First-principles data

| formula | space group | functional | maximum thickness-extensional electromechanical coupling k_t² [%] | maximum longitudinal piezoelectric strain coefficient [pC/N] | highest longitudinal piezoelectric stress constant [C m⁻²] | maximum effective transverse piezoelectric coefficient e31,f [C m⁻²] | largest g_33 over all crystal orientations [mV m/N] | largest ratio of the squared effective piezoelectric coefficient e31,f to the absolute permittivity [GPa] |
|---|---|---|---|---|---|---|---|---|
| orthorhombic Na4Cr2O8·3H2O | #43 | r²SCAN | 0.6 | 3.1 | 0.14 | 0.12 | 55.1 | 0.2 |